DFT results

PET-OMat-S (machine-learned potential) run on rhombohedral Sc₄PtAu₂Ga (#166) finished: ΔEf = -0.87 eV per atom
HSE06@PBE run on alpha-AgSbS2 (C2/c), +2.4% biaxial strain in the (100) plane, other dimensions held finished: computed electronic band gap = 2.23 eV [expt.: unstrained AgSbS2 (miargyrite, C2/c): band gap = 1.7 eV]
HSE06 run on Ca4SiGe3 (Cm) finished: average volume per atom = 24.6 Å³/atom
GW (G₀W₀@r2SCAN) run on orthorhombic InAl₄AsSb₄ (#44), same cell size and shape as GaAl₄AsSb₄ finished: computed electronic band gap = 1.90 eV
PBEsol run on orthorhombic Au₂ZnGeS₄ (#31) finished: average volume per atom = 20.6 Å³/atom
HSE06 run on tetragonal Sn₅S₂SeTe₂ (#107) finished: computed electronic band gap = 0.37 eV
rVV10 run on monoclinic ZrTi₃S₈ (#10) finished: energy relative to the ordered R3̄m structure = 2.371 meV per atom
SevenNet-0 (machine-learned potential) run on tetragonal V₄Ni₃Co (#123) finished: average volume per atom = 12.4 Å³/atom
r2SCAN run on tetragonal Sn₂Hg₂ZnSe₅ (#119) finished: me* = 0.39 mₑ
HSE06 run on hcp Pt (remark: doubtful: differences from other cells or methods may come from unequal k-meshes, smearings or other settings) finished: total energy with respect to the face-centered cubic phase = 31.98 meV per atom
PBEsol run on monoclinic FeCo₃Pt (#11), (001) biaxial strain, ε = +0.75% finished: electronic density of states near the Fermi level (within about 0.2 eV) = 0.944 states/eV per atom, degree of spin polarisation around EF = -57.68 %, max. atomic spin moment ms = 2.690 μB, elastic strain energy = 1.255 meV per atom, average of the two in-plane principal stresses (tension taken as positive) = 2.296 GPa
PBEsol run on rhombohedral CdHg₃BeTe₅ (#160) finished: ΔEf = -0.17 eV per atom
PBEsol run on trigonal CdSnS (#156) finished: electronic density of states near the Fermi level (within about 0.2 eV) = 0.329 states/eV per atom, average Fermi velocity = 7.784 10⁵ m/s
CHGNet 0.3.0 (machine-learned potential) run on RuCo2NiAl2 (P3m1), at 7.5 GPa finished: average volume per atom = 11.7 Å³/atom
MACE-MPA-0+D3(BJ) (machine-learned potential) run on monoclinic KS₃ (#5) finished: average volume per atom = 28.0 Å³/atom
PBEsol run on orthorhombic Mg₃TaO₄ (#65), same cell size and shape as Mg₃VO₄ finished: Debye temperature (elastic) = 598.9 K